Computed values

α-cristobalite SiO2(101) with 4.9 single silanols per nm², band of the Si-O stretch of OH bonded to Si (2 modes per cell) at the reacting site after the step Hf-O-H* + InMe3 → Hf-O-InMe2* + CH4 (earlier: HfCl4 binds at O-H and loses Cl as HCl, then H2O replaces the grafted group's Cl with OH, releasing HCl (three times)), 1.6 nm² cell; PBEsol (remark: not checked against measurements; noisy force constants; the product may have lower forms); infrared intensity per cell for polarization perpendicular to the surface 110 km/mol
a-In–Ga–Zn–O with cation ratio In:Ga:Zn = 3:1:2, O atom (bonded to 1 In, 1 Ga and 1 Zn; 3.28 Å from the defect) at an O vacancy holding one H (charge -1; as H on metal; the missing O was bonded to 1 In, 1 Ga and 2 Zn; nearest metals Ga at 2.0 Å, Zn at 2.1 Å, Zn at 2.1 Å, In at 2.5 Å and Ga at 3.3 Å); LAK on r2SCAN geometries (remark: such values missed their lab check; a learned potential made the glass; it may ionize in a larger cell; metals trap two of the electrons, and in HSE06 such forms are almost never as stable as charge +1); nuclear quadrupole coupling constant C_Q of ¹⁷O 3.12 MHz
cubic SrTiO3 (Pm-3m) with Si at 3.7% of the Ti positions and a dopant density of 6.2 × 10²⁰ /cm³, periodic dopants in charge state q = 0, undoped lattice parameters from r2SCAN; r2SCAN (remark: not checked against measurements); mean linear strain ε_lin if the fixed-cell constraint were released -0.231 %; (Δa/a)/N_dopant -3.71 Å^3; calculated energy gap change attributable purely to doping-induced lattice strain 0.016 eV
O vacancy decorated with 2 H near the interface of Al2O3 on an Ga-terminated GaAs(001) substrate, 0.1 Å into the amorphous Al2O3 from interface 1, the upper cation-terminated (001) face of GaAs against Al2O3; HSE06 (remark: one site in one model; the passivant doesn't stay bonded at the defect; this method missed its lab check); 69Ga isotropic hyperfine interaction at the main spin-bearing atom, charge state +3 2938.5 MHz
Sn substituting for Co at the coincidence interface of Si-terminated CoSi2(111) with β-Si3N4(0001), most stable site, one solute atom per 0.49 nm², matched at 4:1 surface cells, rotated by 0°, Si3N4 strained by -1.2% and -1.2%; r2SCAN (remark: an idealized interface, with no sites tried inside the Si3N4); distance between the tin solute and its closest silicon neighbor 2.55 Å; distance between the tin solute and its closest nitrogen neighbor 3.28 Å; distance between the tin solute and its closest cobalt neighbor 3.42 Å; Bader charge of the Sn solute 0.03 e; Voronoi volume of the Sn solute 17.1 Å^3
wurtzite AlN (P63mc), Ti on Al's site next to interstitial H, net spin 1 μB at charge +1 and 0 μB at charge 0, in a metastable form at charge 0; DD-r2SCAN (remark: one charge is never the lowest (negative U); a lower electronic state was found; such values missed their lab check); relaxation energy in charge state +1, from the equilibrium geometry of charge state 0 0.97 eV; Huang–Rhys factor in charge state +1, starting from the geometry of charge state 0 20; 1D effective phonon energy ħΩ, charge +1, +1/0 CCD 43 meV; relaxation energy in charge state 0, from the equilibrium geometry of charge state +1 0.80 eV; Huang–Rhys factor in charge state 0, starting from the geometry of charge state +1 16; 1D effective phonon energy ħΩ, charge 0, +1/0 CCD 44 meV
bare GaN(10-10), band of the antisymmetric Si-C stretch of CH3 bonded to Si (mixed with the rock of CH3 bonded to Si; the higher in wavenumber of 2 such; 2 modes per cell) at the reacting site after the step SiMe3(NMe2) → SiMe3* + NMe2*, 1.0 nm² cell; rev-vdW-DF2 (remark: the product may have lower forms); avg. bond length (stretching bonds) 1.879 Å
bare Si(001)-(2×1) surface, biaxial strain +1.5%, reaction C (adatom) + Si (top layer) → C (top layer) + Si (adatom) (an adatom's exchange into the top layer), periodic surface cell, 2.44 nm²; RPBE//r2SCAN+rVV10 (remark: not checked against measurements; a bare dimer is flat rather than buckled in some state; on this stretched face a flat dimer may be lower); ΔE‡ (largest minimum-to-saddle-point energy rise) 0.80 eV
the reaction Ni(CH3CH(CH2)NCHCHNCH(CH3)CH3)(iPr-dad)* → Ni(iPr-dad)* + CH3CH(CH2)NCHCHNCH(CH3)CH3* on Al-terminated NiAl(100), iPr-dad: 1,4-diisopropyl-1,4-diazabutadiene; rev-vdW-DF2 (remark: this method puts whole depositions too far uphill); reaction energy at infinite separation of the adsorbed species -1.13 eV
COOH adsorbed on Mo(321) precovered with 7.2 Cl per nm², 1.11 nm² cell; rev-vdW-DF2 (remark: this method missed its lab check on clean surfaces); formation energy taking H2O(g), CH4(g) and H2(g) as reference states 0.97 eV; change in adsorption energy relative to the clean surface (positive = weaker binding) 0.60 eV
bare Ge(100), with buckled dimers (p(2×2)), surface Ge atom (bonded to 4 Ge, and to Zr of the adsorbate; 1.7 Å below the adsorbate-free surface's top heavy atom) beside the adsorbed product of the step ZrCl4 → ZrCl3* + Cl*, coverage 0.78 per nm²; PBEsol ΔSCF on r2SCAN+rVV10 geometries (remark: its lab check passed, but had no case like this; a 3p hole stands in for the 3d one; the product may have lower forms); Ge 3d5/2 BE (vs. E_vac of the adsorbate-free surface, one-point calibration to experiment) 33.59 eV; Ge 3d5/2 binding energy shift relative to the substrate peak -0.23 eV
monoclinic Ga2O3, Mg_Ga–Ca_Ga, minimum-energy configuration at every charge state; HSEsol (remark: the pair may not be bound; the supercell may bias an open shell's anisotropy; not checked against measurements); lowest eigenvalue of the elastic dipole tensor in charge state -1, with the Fermi level at the VBM (positive for lattice expansion) 17.0 eV; median eigenvalue of Pij for q = -1 and EF = Ev (positive = lattice expansion) 18.3 eV; maximum principal elastic dipole, charge -1, EF − E_VBM = 0 (positive for expansion) 22.9 eV
Ti substituting for Al at the coincidence interface of Al3Sc(111) with N-terminated TiN(111), one solute atom per 0.87 nm², matched at 1:4 surface cells, rotated by 0°, TiN strained by -3.4% and -3.4%; PBEsol (remark: not checked against measurements; an idealized interface, with no sites tried inside the TiN); solute binding energy at the most stable site relative to a substitutional site in bulk Al3Sc, negative if bound -1.81 eV
monoclinic ZrO2 (P2_1/c), point defect Pd_Zr, charge -1, spin 1/2, about C1 symmetry, nucleus: O with 3 Zr at 2.15 to 2.36 Å and 1 Pd at 2.19 Å, 2.19 Å from the atom with the most spin; HSE06; ¹⁷O Fermi contact term -12.4 MHz; axial component of the ¹⁷O hyperfine tensor, (A∥ − A_iso)/2 -2.72 MHz; eQV_zz/h at the ¹⁷O nucleus -3.39 MHz; quadrupole asymmetry parameter 0.19; local spin population from Voronoi analysis 0.013 electrons; PAW-sphere s spin population of the atom 0.001 electrons
amorphous SiO2 with an amorphous Al2O3 overlayer, O atom (bonded to 2 Si at 1.62 Å with an angle of 125°; 2.6 Å from the defect's centre; 1.3 Å into the amorphous SiO2 from the interface) at interstitial H (charge -1; 3.8 Å into the amorphous SiO2 from the interface) in a stack; HSE06 ΔSCF (remark: atoms' shifts narrowly missed their lab check; one small model of the interface; atoms move off their sites; includes this model's interface dipole); ΔEB(O 1s) referenced to the average line position inside the a-Al2O3 layer without the defect -0.45 eV
C vacancy near the interface of SiO2 on the (1-100) face of 4H-SiC, site bonded to 1 O + 3 Si, 4H-SiC region, 0.2 Å from interface 2; HSE06 (remark: one site in one model; the defect moves or rebonds away from this site; this method missed its lab check); isotropic C-13 hyperfine coupling of the atom with the most spin at charge state +1 79.4 MHz